crystal & space group & case & theory & remark & result \\
\hline
In-Ga-O in the amorphous phase (In:Ga at. ratio 2:1) & - & O atom (neighbours Ga at 1.87 Å (which has 4 O), In at 2.10 Å (3 O), In at 2.22 Å (6 O), In at 2.56 Å (6 O); 4.02 Å from the defect) at an O vacancy holding one H (charge 0; as H on metal; the missing O was bonded to 2 In and 2 Ga; nearest metals Ga at 1.9 Å, Ga at 2.1 Å, In at 2.2 Å, In at 2.6 Å and Ga at 3.4 Å) & HSE06 on r²SCAN geometries & a learned potential made the glass; it may ionize in a larger cell; this form is never the stable one in HSE06 & net s spin on the atom (in its PAW sphere) 0.005 electrons; net p spin on the atom (in its PAW sphere) 0.045 electrons \\
Lu-Nb co-doped m-HfO$_2$ (P21/c), 6.25 cat% Lu and 6.25 cat% Nb & - & stress-free, one quasi-random Hf28Lu2Nb2O64 cell & r²SCAN & - & mean static permittivity (at fixed strain) 18.5; lowest principal static permittivity (at fixed strain) 15.1; middle principal static permittivity (at fixed strain) 19.4; highest principal static permittivity (at fixed strain) 21.2 \\
beta-Si3N4 & P63/m & interstitial N, charge -2, spin 1/2, about C1 symmetry, nucleus: Si with 5 N at 1.75 to 1.89 Å, 1.83 Å from the atom with the most spin & HSE & this charge is never the stable one & net spin on the atom (in its Voronoi cell) 0.005 electrons; net s spin on the atom (in its PAW sphere) -0.001 electrons; net d spin on the atom (in its PAW sphere) 0.005 electrons \\
rhombohedral Al$_5$Mo & R$\bar{3}$c, rhombohedral & Al vacancy (V$_{\mathrm{Al}}$), site of multiplicity 12 and symmetry 3. & PBEsol + dilute-defect thermodynamics with r²SCAN vibrations & the same calculation in r2SCAN missed its lab check on diffusion in compounds & log10 of the equilibrium concentration per lattice site at 400 °C (stoichiometric crystal) -8.1; log10 of the equilibrium concentration per lattice site at 400 °C (0.2 at.% excess Al) -8.8; log10 of the equilibrium concentration per lattice site at 400 °C (0.2 at.% excess Mo) -6.1 \\
H-terminated Si(100)-(2×1) (one H per dimer atom) & - & surface Si atom (bonded to H and 2 Si, and to Si of the adsorbate; 0.1 Å above the adsorbate-free surface's top heavy atom; one of 2 alike) beside reacted SiH2 (inserted into a surface Si-Si bond), coverage 0.85 per nm² & HSE06 ΔSCF on r²SCAN+rVV10 geometries & its lab check passed, but had no case like this; other products may be lower & core-level Si 2p3/2 binding energy (from the vacuum level of the adsorbate-free surface, calibrated to one measured line) 104.17 eV; core-level Si 2p3/2 binding-energy shift (relative to the substrate's own line) 0.26 eV \\
5-atom nickel nucleus on the clean GaN(10$\bar{1}$0) surface & - & lowest form found, unreacted with the surface & rev-vdW-DF2 & the same calculation in r2SCAN+rVV10 missed its lab check & binding energy per atom against isolated adatoms (positive if bound) 0.75 eV; energy to detach one atom as an isolated adatom 1.15 eV; energy per atom relative to the bulk metal 1.10 eV; energy to split into adsorbed clusters of 3 and 2 atoms 1.03 eV \\
low-density a-InGaZnO$_4$ model with ρ = 5.24 g·cm⁻³ & - & O atom (bonded to 2 In and 2 Zn; 2.77 Å from the defect) at an O vacancy holding two H (charge 0; as two H on metals; the missing O was bonded to 2 In and 2 Zn; nearest metals Zn at 2.1 Å, In at 2.2 Å, Zn at 2.6 Å, In at 3.2 Å and Ga at 3.4 Å) & HSE06 on r²SCAN geometries & such values missed their lab check; a learned potential made the glass; includes a lasting rearrangement of the glass & quadrupole coupling C_Q of ¹⁷O 2.45 MHz \\
an extra Rh atom in amorphous InGaZnO4 & - & charge +3, Fermi level at mid-gap, mean over cells' lowest sites & PBEsol on r²SCAN geometries & not checked against measurements; a learned potential made the glass & solution energy (against bulk Rh) -0.46 eV; solution energy (against a free Rh atom) -7.14 eV \\
Rh adatom on a free-standing h-BN monolayer with a 21.8° 5-7 grain boundary with N-N bonds & - & - & r²SCAN+rVV10 & this method missed its lab check & binding energy (at its deepest site, against the free atom, positive if bound) 1.70 eV; energy relative to bulk Rh (at its deepest site) 4.09 eV; energy relative to an adatom on the pristine sheet (at its deepest site) -0.70 eV \\
amorphous SiO2 of ordinary density, built by bond switching & - & one NH3 molecule, at one cell's lowest site, centred 2.11 Å from the nearest atom of the undisturbed glass, closest contact N to Si 1.90 Å, at rest & r²SCAN+rVV10 & the glass is a bond-switching model & harmonic wavenumber of the guest with the glass held still (highest mode) 3510 cm-1; harmonic wavenumber of the guest with the glass held still (2nd highest mode) 3480 cm-1; harmonic wavenumber of the guest with the glass held still (3rd highest mode) 3410 cm-1; harmonic wavenumber of the guest with the glass held still (4th highest mode) 1610 cm-1; harmonic wavenumber of the guest with the glass held still (5th highest mode) 1590 cm-1; harmonic wavenumber of the guest with the glass held still (6th highest mode) 1370 cm-1 \\
free-standing α-PbO$_2$-type (Pbcn) TiO$_2$(100) slab with 4 cation layers & - & indexed on a 4.5 × 5.5 × 4.9 Å cell, bare & LDA on r²SCAN+rVV10 geometries & not checked against measurements; these methods wrongly put other TiO2 phases below rutile & energy relative to the bulk rutile (P42/mnm) phase 601.1 meV per cation; energy of the crystal that it was cut from relative to the bulk rutile (P42/mnm) phase -28.2 meV per cation \\
SiMe4 adsorbed on fluorinated α-Al2O3(0001), with 15.3 bridging F per nm² & - & coverage 0.73 per nm², intact & r²SCAN+rVV10 & - & shortest nonbonded distance from adsorbate H to surface F 2.55 Å \\
polar orthorhombic HfO$_2$ containing Si on 3.12% of cation sites and uncompensated V_O on 3.12% of O sites & - & stress-free, one quasi-random Hf31SiO62 cell & HSE & not checked against measurements & calculated band gap (counting any defect levels) 2.09 eV \\
AlN(0001), with NH2 on three in four of the top Al atoms and NH3 on the rest & - & surface N atom (bonded to 3 H and Al; donating an H bond to Br, donating 2 H bonds to N; 0.1 Å below the adsorbate-free surface's top heavy atom) beside reacted HBr (split into Br (with no bond to the surface) and H (on N)), coverage 1.00 per nm² & PBEsol ΔSCF on r²SCAN+rVV10 geometries & its lab check passed, but had no case like this; the slab has an unscreened polarization field; the slab's own field lowers the top's lines by roughly 0.55 eV against the substrate's; other products may be lower & core-level N 1s binding energy (from the vacuum level of the adsorbate-free surface, calibrated to one measured line) 402.90 eV; core-level N 1s binding-energy shift (relative to the substrate's own line) 2.05 eV \\
neutral Sc atom interacting with a neutral Sb atom in vacuum & - & lowest electronic state found, relative to the separate atoms & scalar-relativistic ωB97M-V & not checked against measurements & interaction energy (0.6 Å apart) 1039.8 eV; interaction energy (0.7 Å apart) 609.1 eV; interaction energy (0.8 Å apart) 380.8 eV; interaction energy (0.9 Å apart) 250.5 eV; interaction energy (1 Å apart) 169.3 eV; interaction energy (1.1 Å apart) 115.2 eV \\
freestanding (101)-oriented HfO$_2$ thin film 8 cation layers thick, cut from the ferroelectric orthorhombic Pca2_1 phase & - & polar axis c, with 3 HCl taken up on each face per 36 Å² cell, faces named by its polarization as cut & r²SCAN on r²SCAN+rVV10 geometries & not checked against measurements; the film left that phase as it relaxed, and what it became depends on the search & excess energy per surface area (mean of both faces, relative to the crystal and free HCl at 0 K) -0.122 J/m²; energy relative to the bulk monoclinic (P21/c) phase and free HCl at 0 K 26.9 meV per cation; energy change from the bare film (per HCl taken up, negative if favorable) -1.681 eV \\